According to LDA, the (0001) surface of Ir3Rh (P63/mmc) (6.6 Å film) has a work function φ of 5.66 eV.

According to PBEsol, a (100)-oriented YPt$_{2}$GaSi surface (P4/nmm, #129) (t$_{film}$ = 8.3 Å) has a work function φ of 4.35 eV.

According to HSE06, a (100)-oriented LaMnRuP$_{2}$ surface (I$\bar{4}$m2, #119) (t$_{film}$ = 6.0 Å) has a computed band gap of 0.00 eV.

According to r2SCAN+rVV10, a Mn$_\text{Sb}$ center (site 4 of 4) in Sb$_{4}$Te$_{3}$ (R$\bar{3}$m, #166) (3.12% Mn-doped) (remark: doubtful: the moment doesn't fit the electron count, so bands are partly filled on this k-mesh) has a total spin magnetic moment of the cell of 4.937 Bohr magnetons and a maximum atom-resolved spin moment of 4.516 Bohr magnetons.